First-principles data

At the HSE06 level, In5AsSb4(100) surface (I-4) (film 15.2 angstroms in thickness) shows an ionization potential of 4.53 eV.
According to optB86b-vdW, the (100) surface of SrPdAl3 (I4mm) (13.0 Å film) has a work function of 3.93 eV.
According to SOGGA, SnZnYb(10-10) surface (P63mc) (film 4.0 angstroms in thickness) (remark: doubtful) has a density of states within about 0.2 eV of the Fermi level of 0.524 states/eV per atom.
At the PET-OMAD-S (machine-learned potential) level, Cu5Pd6Ta (Cmmm) shows a bulk modulus of 177 GPa.
According to TPSSh, In4Sb4Se3S (Cm) (remark: doubtful: it includes the strain energy of another functional's geometry) has an energy of mixing from InSbSe and InSbS in the Pm structure of -0.376 meV/atom.
According to PBEsol, the (001) surface of Sr3Au2Ge2 (C2/m) (21.7 Å film) has a work function of 3.01 eV.
At the PBEsol+D3(BJ) level, Sr4TeS3 (Pm-3m) shows a volume of 28.1 Å³ per atom.
At the GAM level, the point defect Ca_Mg in MnMg2O3 (C2/m) (1 out of 8) shows a net spin moment of the cell of 0.000 μB and a largest spin moment on one atom of 4.511 μB.
According to HSE06, a neutral Kr interstitial in SrMnTeO6 (P312) (27-atom cell) has a calculated widest gap near the Fermi level of 3.172 eV, a calculated gap between filled and empty levels of 3.172 eV, a net spin moment of the cell of 9 μB and a largest spin moment on one atom of 2.796 μB.
At the PBEsol level, MgCd2Se3 (Cc) shows a hole mass (harmonic mean over directions) of 0.277 m_e.
At the MS0 level, vanadium on the chromium site in C15 Cr2Nb (1 out of 16) shows a density of states within about 0.4 eV of the Fermi level of 0.922 states/eV per atom.
According to PBEsol, pentacopper silicide (P-62m) has a volume of 11.4 Å³ per atom.
According to HISS, VAgCs2S4(010) surface (Fddd) (film 13.9 angstroms in thickness) has an ionization potential of 5.26 eV.
At the r²SCAN level, the point defect Fe_Co (site 1 of 3) in Co4IrRu2Ti (C2/m) (1 out of 16) shows a spin polarisation near the Fermi level of -28.28 % and a largest spin moment on one atom of 2.728 μB.
At the HSE06 level, the point defect Sn_In (site 2 of 2) in AlIn7As8 (I-4m2) (1 out of 14) (remark: doubtful: it includes the strain energy of another functional's geometry) shows a substitution energy of 1.24 eV.
According to r²SCAN, Te substituting for S in BaS2 (C2/c) (1 in 16) has a lattice constant a of 9.460 Å, a lattice constant b of 4.816 Å, a lattice constant c of 9.129 Å, a mean distance from the doped site to its nearest neighbour of 2.447 Å and a change in volume per atom of 2.504 %.